formula & symmetry & case & method & result \\
\hline
Pd2AgIn4Sr & Immm & - & PET-OMat-S (machine-learned potential) & bulk modulus B_0 60 GPa \\
Ru2CaGeAs & I4mm & (100) plane strained biaxially by +1% & r2SCAN+SOC & density of states within about 0.2 eV of the Fermi energy 0.518 states/eV per atom; strain-induced change in total energy 2.183 meV atom⁻¹; direction-averaged in-plane stress σ_ip (positive for tension) 1.896 GPa \\
Rh2V5Ta & P-4m2 & - & PBEsol & density of states within about 0.2 eV of the Fermi energy 0.812 states/eV per atom; Hill shear modulus 110.9 GPa; E_VRH 287.6 GPa; elastic stiffness c11 440.5 GPa; elastic stiffness c12 134.7 GPa; elastic stiffness c13 133.6 GPa \\
Mo2YLaN6 & Amm2 & - & mBEEF & calculated min. direct gap 1.339 eV \\